Simulation summary

Q: What does optB88-vdW give for MnAu2Sn6(001) surface in Immm (7.1 Å thick)?
A: The density of states N(E) averaged over approximately E_F ± 0.2 eV is 0.687 states/eV per atom, the DOS spin polarization near E_F is -27.15 % and the maximum spin magnetic moment on a single atom is 2.678 μ_B.

Q: What does DFT-PBEsol give for K2CuCoH6 in P-3m1?
A: The frequency of the lowest Γ-point optical mode (negative values denote imaginary frequencies) is 78.86 cm⁻¹.

Q: What does DFT-r2SCAN give for Hf2NiAg3 in P4mm?
A: The density of states N(E) averaged over approximately E_F ± 0.2 eV is 0.433 states/eV per atom.

Q: What does rMS-RPBEl give for a neutral S vacancy (site 1 of 3) in TaMoS3Se in P-3m1 (36-atom cell)?
A: The density of states N(E) averaged over approximately E_F ± 0.4 eV is 0.410 states/eV per atom.

Q: What does DFT-r2SCAN give for Ca4Cu8SiGeAs6 in I-42m?
A: The formation energy per atom is -0.56 eV per atom.

Q: What does DFT-r2SCAN give for Cd(Na) in RbNaS in P4/nmm (sublattice concentration 1/8)?
A: The substitutional energy is 2.25 eV.

Q: What does DFT-PBEsol give for a neutral Ni-on-Fe antisite (next to 7 Fe, 4 Ga and 3 Ni) in Fe4NiGa2 in R-3m (28-atom cell)?
A: The density of states N(E) averaged over approximately E_F ± 0.4 eV is 0.576 states/eV per atom, the DOS spin polarization near E_F is -6.74 %, the net spin magnetization integrated over the cell is 32.28 μ_B and the maximum spin magnetic moment on a single atom is 2.308 μ_B.

Q: What does DFT-HSE06 give for WPt4Cu3(100) surface in I4/mmm (9.7 Å thick)?
A: The workfunction is 5.06 eV.

Q: What does DFT-PBEsol give for Pt substituting for Cd in zinc-blende CdSe in F-43m (1 in 16) (remark: doubtful)?
A: The substitutional energy is 2.56 eV.

Task: estimate the DFT-r2SCAN result for CaAuInGa in C2/m (remark: doubtful: it includes the strain energy of another functional's geometry).
Answer: formation energy per atom -0.63 eV per atom

Q: What does optB88-vdW give for neutral v(Ti) (site 2 of 3) in ZrTi3Pt4Si4 in Pm (supercell of 24 atoms)?
A: The density of states N(E) averaged over approximately E_F ± 0.4 eV is 0.559 states/eV per atom.

Q: What does MACE-MPA-0 (machine-learned potential) give for Sc2NiPtPd2ZnCd in I212121?
A: The formation energy per atom is -0.69 eV per atom.

Task: estimate the DFT-r2SCAN result for AuAsO3(100) surface in C2/m (7.3 Å thick).
Answer: IP 5.96 eV

Task: estimate the HISS result for Ti6Ga2C in Fm-3m.
Answer: magnetic moment per atom 0.71 μB per atom

Q: What does DFT (LDA) give for neutral Au(Hf) in Hf2Au8Zn in C2/m (supercell of 33 atoms)?
A: The density of states N(E) averaged over approximately E_F ± 0.4 eV is 0.319 states/eV per atom.

Q: What does HSE06@PBE give for orthorhombic sodium fluoroborate?
A: The calculated energy gap is 10.58 eV.